Simulation summary

| compound | symmetry | case | method | remark | result |
|---|---|---|---|---|---|
| rhombohedral BaTiO3 | - | substitutional In impurity at the Ti site (InTi), μi = μi(pure element) for every species | r²SCAN with HSE06 band edges | not checked against measurements | defect formation energy with EF halfway between the VBM and CBM 5.46 eV; most stable charge state with the Fermi level at midgap -1 e |
| monoclinic Al7BN8 | Cm, no. 8 | interstitial Cr atom (Cr(i)), ordered alloy, chemical potentials referenced to the elemental phases | r²SCAN with HSE06 band edges | a lower state may be missing; not checked against measurements | defect formation energy with EF halfway between the VBM and CBM 3.38 eV; most stable charge state with the Fermi level at midgap 1 e |
| cubic ordered Mg0.25Zn0.75Se | P-43m, no. 215 | substitutional Sn impurity at the Se site (SnSe), chemically ordered alloy, growth conditions giving the lowest formation energy, Δμ(Sn) = 0 eV, Δμ(Se) = -1.7 eV with respect to elemental Sn and Se | r²SCAN with HSE06 band edges | not checked against measurements | defect formation energy with EF halfway between the VBM and CBM 2.57 eV |
| cubic ordered In0.25Al0.75As | P-43m, no. 215 | interstitial Ru atom (Ru(i)), ordered alloy, chemical potentials referenced to the elemental phases | HSE06 | a lower state may be missing; a hybrid suits this metal reservoir poorly; not checked against measurements | defect formation energy with EF halfway between the VBM and CBM 1.97 eV; most stable charge state with the Fermi level at midgap 0.00 e; ΔEf(q = +2) with the Fermi energy at the VBM 0.71 eV; ΔEf(q = +1) with the Fermi energy at the VBM 1.11 eV; ΔEf(q = 0) with the Fermi energy at the VBM 1.97 eV; ΔEf(q = -2) with the Fermi energy at the VBM 6.02 eV |